Simulation summary

pristine Mo(110), reaction MoCl5 → MoCl4* + Cl* at a full inhibitor layer of butyl(dimethylamino)dimethylsilane (bound by SiMe2(nBu)(NMe2) → SiC8H20N* + ½ H2; 2.0 per nm²), less one molecule per cell,, 1.54 nm² cell; optB88-vdW//r2SCAN+rVV10 (remark: not checked against measurements; other bonds change too); reaction energy before product desorption, relative to the separated reactants: -7.15 eV
CH2CH* → CH2* + CH* on Ru(10-11); rev-vdW-DF2 (remark: not checked against measurements); reaction energy for separately adsorbed reactants and products: -0.96 eV